| Crystal | Space group | Case | experiment | Method | Remark | Result |
|---|---|---|---|---|---|---|
| Sm2Te3 | Immm | - | Sm2Te3 (orthorhombic, Pnma): density 7.31 g/cm³ | r²SCAN+rVV10 | - | theoretical density 6.17 g/cm^3; formation energy ΔE_cp relative to the most competing phases 51 meV per atom |
| Cd2GeO4 | R-3 | (10-10) face | - | DFT (r2SCAN) | - | surface formation energy 0.87 J/m^2 |
| Cu2GaS3 | Cc | - | - | hybrid DFT (HSE06) | - | theoretical density 4.36 g/cm^3; formation energy ΔE_cp relative to the most competing phases 55 meV per atom |
| ScAl2Ge | I4/mmm | - | - | r²SCAN+rVV10 | - | bulk elastic modulus 94 GPa |
| TlFeSe2 | C2/m | - | - | DFT (r2SCAN) | - | bulk elastic modulus 20 GPa |
| TlSn2Se3 | Immm | - | - | r²SCAN+rVV10 | - | bulk elastic modulus 51 GPa |
| LaSnO | P4/nmm | (101) face | - | the study of adsorption in HSE06 (starting from r²SCAN+rVV10's structures) | - | E_ads(H) from HSE06 -0.10 eV |
| Zn16Si8O31Se | P1 | - | - | r²SCANh | - | net magnetization 0.00 Bohr magnetons per atom |
| AgHgO2 | P-1 | - | - | DFT (r2SCAN) | - | calculated bandgap 0.00 eV |
| ordered Mg0.25Hg0.75Se | P-43m | (100) face | - | r²SCAN+rVV10 | - | VBM depth below vacuum 5.83 eV |
| CuSb3 | R-3m | - | - | r²SCAN+rVV10 | - | theoretical density 7.50 g/cm^3; formation energy ΔE_cp relative to the most competing phases 123 meV per atom; atomisation energy per atom 3.01 eV per atom; DOS(E_F) 0.46 per eV per atom |
| LaZn3As3 | Pnma | neutral V(Zn), Zn-rich | - | r²SCAN+rVV10 | - | ΔE_f 1.12 eV |
| La2(CN2)3 | C2/m | - | - | r²SCAN+rVV10 | - | calculated bandgap 3.00 eV |
| Sb2Te3 | P-3m1 | - | Sb2Te3 (rhombohedral, R-3m): formation enthalpy -56.5 kJ/mol (298 K) | r²SCAN+D4 | - | ΔE_f -0.13 eV per atom |
| GdInBr6 | C2 | (001) face | - | r²SCAN+rVV10 | - | surface formation energy 0.09 J/m^2 |
| Hg3BeSe4 | I-42m | Co(i) | - | r²SCAN+rVV10 | with one Hg atom pushed out of its site, may include the filling of a band, with the framework broken | binding energy for single-Co insertion -1.81 eV |
| Zr5TiN6 | C2/m | (111) surface | - | the study of adsorption in the RPA (on RPBE's orbitals and structures) | - | RPA energy of atop CO relative to its most stable non-atop site 0.35 eV |
| Ti2Pd5Ag4Pb | P4/mmm | - | - | DFT (r2SCAN) | - | theoretical density 10.55 g/cm^3; formation energy ΔE_cp relative to the most competing phases 139 meV per atom; atomisation energy per atom 3.93 eV per atom; DOS(E_F) 0.49 per eV per atom |
| CsAuSnS3 | P4/mcc | - | - | hybrid DFT (HSE06) | - | calculated bandgap 2.96 eV |
| NiZr2S4 | Cm | - | - | DFT (r2SCAN) | - | theoretical density 4.53 g/cm^3; formation energy ΔE_cp relative to the most competing phases -3 meV per atom; atomisation energy per atom 5.55 eV per atom |
| wurtzite-kesterite Ag2ZnSiS4 | - | - | band gap 3.28 eV (monoclinic, direct), optical gap 3.28 eV | hybrid DFT (HSE06) | - | calculated E_g (direct) 3.07 eV; bandgap calculated with spin–orbit coupling (SOC) 2.95 eV |
| NaBa7(O2)8 | I4mm | - | - | DFT (PBEsol) | - | average volume per atom 15.9 Å³/atom |
| Hf2NbC3 | P-3m1 | - | - | DFT (r2SCAN) | - | ΔE_f -0.96 eV per atom |
| SrRuGe | P4/nmm | (001) surface | - | DFT (r2SCAN) | - | electron work function 2.35 eV |
| Sc4As3 | I-43d | (310) face | - | DFT (r2SCAN) | - | surface formation energy 1.12 J/m^2 |
| RbSbSe2 | P-1 | - | - | DFT (r2SCAN) | - | theoretical density 4.46 g/cm^3; formation energy ΔE_cp relative to the most competing phases -24 meV per atom; atomisation energy per atom 2.91 eV per atom |
| CeSiO | Cmcm | (150) surface | - | DFT (r2SCAN) | - | surface formation energy 0.91 J/m^2 |
| Ti4CrBi2 | I4/mcm | (210) face | - | DFT (r2SCAN) | - | surface formation energy 1.27 J/m^2 |
| ScPt2Cu | P4/mmm | - | - | DFT (r2SCAN) | - | average volume per atom 15.1 Å³/atom |
| Ti2TaTl | Cmcm | - | - | DFT (r2SCAN) | - | bulk elastic modulus 132 GPa |
| Mn2CoGe | Imm2 | (010) face | - | DFT (r2SCAN) | - | surface formation energy 1.53 J/m^2 |
| CuGe2As3 | Cc | - | - | DFT (PBEsol) | - | calculated bandgap 0.00 eV |